First-principles data

Within r2SCAN, C on O's site next to interstitial Na in alpha-quartz SiO2 [P3221] (charge -1) is found to have a Bader charge of one Si atom 3.3 Å from the defect center of 3.14 e, a Bader charge of one O atom 3.4 Å from the defect center of -1.64 e, a Bader charge of one Si atom 3.7 Å from the defect center of 3.14 e, a Bader charge of one O atom 3.9 Å from the defect center of -1.65 e, a Bader charge of one Si atom 4.0 Å from the defect center of 3.21 e and a Bader charge of one O atom 4.1 Å from the defect center of -1.64 e.
Within r2SCAN on r2SCAN+rVV10 geometries, a surface Si atom (bonded to 3 Si, and to C of the adsorbate; 0.2 Å below the adsorbate-free surface's top heavy atom) beside reacted AlMe3 (split into C2H6Al (on Si) and CH3 (on Si)) on bare Si(100), with buckled dimers (p(2×2)) (coverage 0.85 per nm²) (remark: other products may be lower) is found to have a ground-state partial charge on Si from Bader analysis of 0.87 e and a final-state Bader charge of Si, including the core-hole charge of -0.60 e.